DFT results

ScNbO4 [C2/m]
functional: DFT-r2SCAN
net spin moment: 0.00 μB/atom

ThCr2Si2-type BaPd2As2
functional: BEEF-vdW
net spin moment: 0.00 μB/atom

Sr3Ni [Pnma]
functional: DFT-r2SCAN
net spin moment: 0.00 μB/atom

K3LaF6 [P21/c]
functional: DFT-PBE
net spin moment: 0.00 μB/atom